Computed values

crystal	case	theory	remark	Bader charge of Ti (ground state) [e]	Bader charge of Ti (with the core hole, counting its charge) [e]
O-terminated TiN(111) (1 ML of O on the sites of the next N layer, with H on one third of the O atoms)	surface Ti atom (bonded to 3 O, and to Cl of the adsorbate; 0.6 Å above the adsorbate-free surface's top heavy atom) beside adsorbed atomic Cl, coverage 1.08 per nm²	r²SCAN on r²SCAN+rVV10 geometries	an idealized termination; a bond of the surface opens	2.11	1.73